First-principles data

At the r2SCAN, of the electrons alone, at long wavelengths level, La3ScAl2O9 (space group P-3c1) shows a n_max − n_min of 0.040 and a refractive index (RI) of 2.126.
According to r2SCANh, Ca2Pb2ZrTi3O12 (space group P1) has a magnetic moment per atom of 0.0 μ_B/atom.